## adsorbed AlH(CH3)I on Al/Sc-terminated Al3Sc(111)
detailed balance with unit sticking on RPBE//rev-vdW-DF2 results
remark: the same calculation in rev-vdW-DF2 missed its lab check on binding energies; some starts fell apart, so it may be short-lived
log10(k_d/s⁻¹) for desorption at 200 °C: 6.1
log10(k_d/s⁻¹) for desorption at 300 °C: 8.0
log10(k_d/s⁻¹) for desorption at 400 °C: 9.4

## Mo (space group Im-3m), free-standing 1.1 nm thick (100) film, 7 atomic layers, with 10.1 H atoms/nm² adsorbed in an ordered layer on the top face
PBEsol on rescaled r²SCAN geometries results
remark: this method missed its lab check on elements' work functions
average work function of the top and bottom surfaces: 4.41 eV